Pb₂HfTiO₆ in P4/mmm, 6 GPa; DFT-PBEsol; hole mass (harmonic mean over directions): 0.406 m_e
Mg₃Zn₃SSe₅ in P3m1; DFT-PBEsol; hole mass (harmonic mean over directions): 0.429 m_e
K₂TaSbO₆ in P4/mmm; DFT-PBE (remark: doubtful); hole mass (harmonic mean over directions): 1.253 m_e
Ga₅YN₆ in Cm; vdW-DF-C09; hole mass (harmonic mean over directions): 1.408 m_e
Sn₄Ge₄Te₉S₃ in P1, -1.5% strain applied along the [100] axis; DFT (LDA) (remark: doubtful: the gap is so narrow that the bands may be inverted); hole mass (harmonic mean over directions): 0.643 m_e
In₅AlP₆ in P-4m2, -2.4% strain applied along the [001] axis; DFT-PBE; hole mass (harmonic mean over directions): 0.170 m_e; energy relative to the unstrained cell: 2.583 meV/atom; uniaxial stress, positive in tension: -1.321 GPa
InGa2BN4 in Cm, at 10 GPa; LAK; hole mass (harmonic mean over directions): 0.569 m_e
LaLuCO in R3m; DFT-PBE (remark: doubtful: the gap is so narrow that the bands may be inverted); hole mass (harmonic mean over directions): 0.632 m_e
Mg₃Zn₂S₅ in Immm; DFT-PBE (remark: doubtful); hole mass (harmonic mean over directions): 0.544 m_e
Al₃As₂Sb in P3m1; DFT-r2SCAN; hole mass (harmonic mean over directions): 0.257 m_e
CuGa5S8 in P-42m; DFT (LDA); hole mass (harmonic mean over directions): 1.244 m_e
Rb2KInF6 in Fm-3m; DFT-r2SCAN; hole mass (harmonic mean over directions): 2.227 m_e
Mg₂Zn₃O₅ in Imm2, +1% (001) biaxial strain; DFT-r2SCAN (remark: doubtful); hole mass (harmonic mean over directions): 1.322 m_e
K₃MoI₆ in Fm-3m, constrained to the K₃MoBr₆ lattice; DFT-r2SCAN; hole mass (harmonic mean over directions): 1.617 m_e; largest spin moment on one atom: 2.153 μB
BaCaZr₂O₆ in Pmm2; DFT-PBEsol (remark: doubtful); hole mass (harmonic mean over directions): 1.661 m_e
orthorhombic silicon disulfide in Ibam, +2.4% (001) biaxial strain; PBE+D3(BJ); hole mass (harmonic mean over directions): 1.713 m_e; energy relative to the unstrained cell: 1.963 meV/atom; mean in-plane stress, positive in tension: 0.499 GPa
Sn₂ZrSiO₆ in Amm2, constrained to the Ge₂ZrSiO₆ lattice; r²SCAN+rVV10; hole mass (harmonic mean over directions): 0.454 m_e
KNaCl₂ in P-3m1, -0.75% (0001) biaxial strain; TASK; hole mass (harmonic mean over directions): 1.948 m_e
Ga₃AlO₆ in Cm, +1.2% strain applied along the [100] axis; DFT-PBEsol (remark: doubtful); hole mass (harmonic mean over directions): 3.284 m_e
ScBiAl₂O₆ in R3, -0.8% strain applied along the [1-100] axis; DFT-PBE (remark: doubtful); hole mass (harmonic mean over directions): 1.671 m_e
InBPSb in R3m; PBE+D3(BJ); hole mass (harmonic mean over directions): 0.157 m_e; shear modulus (Hill average): 46.09 GPa; Young's modulus (Hill average): 114.8 GPa; elastic constant C11: 138.8 GPa; elastic constant C12: 38.46 GPa
BaPbTi₂O₆ in Pmm2, +3% (001) biaxial strain; DFT-PBE; hole mass (harmonic mean over directions): 0.930 m_e
ScGaSi₂O₇ in C2, constrained to the ScInSi₂O₇ lattice; mBJ (remark: doubtful); hole mass (harmonic mean over directions): 2.857 m_e
indium oxide (In₂O₃) in P3₁21, +1% (11-20) biaxial strain; DFT-PBEsol (remark: doubtful: the gap is so narrow that the bands may be inverted); hole mass (harmonic mean over directions): 2.005 m_e